Simulation summary

bare Mo(110) surface, Cl atom (bonded to 3 Mo of the surface) of adsorbed atomic Cl, adsorbed at a surface density of 0.89 × 10¹⁴ per cm² | PBEsol ΔSCF on r2SCAN+rVV10 geometries | binding energy Eb of the chlorine 2p3/2 level with respect to the Fermi energy after calibration to one experimental line: 199.43 eV
a-In–Ga–Zn–O with cation ratio In:Ga:Zn = 2:3:1, O atom (bonded to 2 In and 1 Ga; 2.66 Å from the defect) at interstitial H (charge -1; as a hydroxyl; nearest metals Zn at 2.4 Å, In at 2.5 Å, In at 2.5 Å, In at 2.6 Å and In at 2.9 Å) | r2SCAN (remark: such values missed their lab check; a learned potential made the glass; metals trap two of the electrons, and in HSE06 such forms are almost never as stable as charge +1; includes a lasting rearrangement of the glass) | ¹⁷O quadrupolar coupling constant C_Q: 5.32 MHz | η (EFG): 0.77
Nb2SnC MAX phase, r2SCAN-relaxed structure | r2SCAN + SOC + Boltzmann transport with a constant mean free path (remark: the same calculation in r2SCAN missed its lab check) | single-band carrier concentration at 295 K from the absolute value of the mean RH: 2.95 ×10²² cm⁻³ | Hall mobility per nm of mean free path at 295 K: 1.81 cm² V⁻¹ s⁻¹
butanal adsorbed on bare W(110), intact molecule, surface coverage 0.88 nm^-2 | vdW-DF2 | shortest C_ads–W_surf bond distance: 2.23 Å
one Br atom on free-standing monolayer h-BN with a divacancy | transition-state theory on rev-vdW-DF2 on r2SCAN+rVV10 geometries (remark: not checked against measurements; bonds of the sheet break open; only between two bound sites, not for getting free; leaving the opening costs more; rough, by a factor of ten or more; no tunnelling) | base-10 logarithm of the through-sheet barrier-crossing rate in s⁻¹ (from the landing position, 25 °C): 0.0 | base-10 logarithm of the through-sheet barrier-crossing rate in s⁻¹ (from the landing position, 400 °C): 6.8
glassy InGaZnO4, O atom (bonded to 2 In and 1 Zn; 3.15 Å from the defect) at interstitial H (charge +1; as a hydroxyl; nearest metals Zn at 2.2 Å, Zn at 2.4 Å, Zn at 2.7 Å, In at 2.7 Å and In at 2.9 Å) | r2SCAN (remark: such values missed their lab check; a learned potential made the glass) | ¹⁷O quadrupolar coupling constant C_Q: 3.03 MHz | η (EFG): 0.25
ferroelectric LiTaO3 (R3c), Mg_Ta, μi = μi(pure element) for every species | rev-vdW-DF2 with HSE06 band edges (remark: not checked against measurements) | defect formation energy at mid-gap: 4.54 eV | thermodynamically stable charge state at EF = E_VBM + Eg/2: -3 e
MeC(NMe)2 adsorbed on the Al/Co-terminated CoAl(110) surface, 1.6 nm² cell, Me-amd: N,N'-dimethylacetamidinate | RPBE//rev-vdW-DF2 (remark: not checked against measurements; the program warned about an electronic state) | average formation energy per adsorbate at a coverage of 1.3 nm⁻², relative to gas-phase CH4, NH3 and H2: 4.97 eV
hydroxylated (101) surface of α-cristobalite SiO2, 4.9 OH nm⁻², all single silanols, reaction O-Hf(OEt)3* → O-HfH(OEt)2* + MeCH=O (β-hydride elimination; following O-H* + Hf(OEt)4 → O-Hf(OEt)3* + EtOH; the grafted Hf is bonded to one O and one OH of the surface), cell cross-section 1.63 nm² parallel to the surface | r2SCAN+rVV10 | r(Hf-H), bond formed, in the product geometry: 1.87 Å
zinc-blende InAs (F-43m), Nb on In's site | DD-RSH-CAM | minimum Nb–As interatomic distance in charge state +2: 2.47 Å | distance of the Nb atom from the lattice site, charge +2: 0.08 Å | minimum Nb–As interatomic distance in charge state +1: 2.53 Å | distance of the Nb atom from the lattice site, charge +1: 0.08 Å
amorphous SiO_x (x = 1.75) in a supercell of composition Si40O70, reaction Si-O + H2O → Si-OH + H-O of one molecule with one Si-O bond, one bond selected for low ETS, r = 1.63 Å, CN(attacked Si) = 4 O, CN(leaving O) = 2 Si, θ(Si–O–Si) = 137° | PBE0-D3(BJ) on r2SCAN+rVV10 geometries (remark: barely checked against measurements; the glass is a bond-switching model; probably about 0.2 eV too low, to judge by coupled cluster on molecules) | TS energy (relative to the isolated molecule and bare glass): 0.40 eV | activation energy Ea from the lowest-energy pre-reaction state at the bond: 0.84 eV
ordered Hf0.5Zr0.5O2 (P2_1), P_i, atomically ordered alloy | HSE06 (remark: a lower state may be missing; an unsure finite-size correction; the host's gap may be too narrow; this method missed its lab check) | (+5/+3) transition level above the valence band: 2.69 eV | (+5/+3) transition level below the conduction band: 3.06 eV